DFT results

the aqueous cleavage of the Si-Si bond of SiH2(OH)-SiH2F (a cluster model of silicon) by water, 3 further explicit waters, in pure water, associative path by LC-ωPBE-D3(BJ)/SMD//B3LYP-D4 (remark: this method missed its lab check) → Gibbs energy barrier at 25 °C (largest rise from the reactants or any minimum reached first) 116.5 kJ/mol, log10 of the Eyring rate per bond in s⁻¹ (25 °C, in pure water) -7.6
aqueous Ge–Si oxidation reaction between H2SO5 and the GeH2(SiH3)–SiH3 molecular cluster model of SiGe, 3 extra explicit H2O, preassociated etchant at 1 mol/L, concerted oxidation by r2SCAN-D4/SMD//B3LYP-D4 (remark: this method missed its lab check; ωB97M-V's barriers for Ge and SiGe are far above those from measured etch rates) → Gibbs energy barrier at 25 °C (largest rise from the reactants or any minimum reached first) 78.2 kJ/mol, log10 of the Eyring rate per bond in s⁻¹ (25 °C, 1 mol/L of preassociated etchant) -0.9
reaction [Si(OH)3–OB(OH)3]⁻(aq) + HF2⁻(aq) (Si–O cleavage, borosilicate glass cluster model), associative attack at 1 molar etchant, with 3 more water molecules included explicitly by ωB97M-V/SMD//B3LYP-D4 (remark: this method missed its lab check; continuum solvation is poor at so high a charge) → Gibbs energy barrier at 25 °C (largest rise from the reactants or any minimum reached first) 56.3 kJ/mol, log10 of the Eyring rate per bond in s⁻¹ (25 °C, 1 mol/L of etchant) 2.9, log10 of the second-order Eyring rate constant per bond in L mol⁻¹ s⁻¹ (25 °C, dilute limit) 2.9
Ge–H bond-breaking reaction between the OH⁻ anion and the Ge model cluster GeH(GeH3)F-H with water as solvent, associative attack at 1 molar etchant, with 3 more water molecules included explicitly by ωB97M-V/SMD//B3LYP-D4 (remark: this method missed its lab check; rough, as its top isn't a saddle; ωB97M-V's barriers for Ge and SiGe are far above those from measured etch rates) → Gibbs energy barrier at 25 °C (largest rise from the reactants or any minimum reached first) 97.3 kJ/mol, log10 of the Eyring rate per bond in s⁻¹ (25 °C, 1 mol/L of etchant) -4.3, log10 of the second-order Eyring rate constant per bond in L mol⁻¹ s⁻¹ (25 °C, dilute limit) -3.8